Simulation summary

compound & symmetry & method & formation energy per atom [eV per atom] \\
\hline
Lu3Zn2P3S2 & R-3m & r2SCAN+rVV10 & -1.48 \\
U5Si3O & P6_3/mcm & r²SCAN & -0.85 \\